- PNO2F6 (space group Cmmm), at 2 GPa: HSE06+D3 lowest zone-center optical phonon frequency (negative if imaginary) 28.72 cm^-1
- Ca2PdRh (space group Fm-3m): OFR2 mean atomic volume 20 Å³/atom
- Cu (space group Fm-3m), -1% uniaxial strain along [110]: DFT-r2SCAN density of states N(E) averaged over approximately E_F ± 0.2 eV 0.285 states/eV per atom, mean Fermi speed 11.40 10⁵ m/s, intraband plasma frequency ω_p (isotropic average) 9.278 eV, ⟨ρλ⟩ (orientational average) 6.563 10⁻¹⁶ Ω m², E(ε) − E(0) 0.591 meV/atom, uniaxial stress (+ tensile, − compressive) -1.548 GPa [experiment: unstrained Cu (Fm-3m): plasma energy = 9.3 eV (bulk, Drude parameter)]
- Ti2MoGa2 (space group C2/m): HSEsol computed bandgap energy 0.0 eV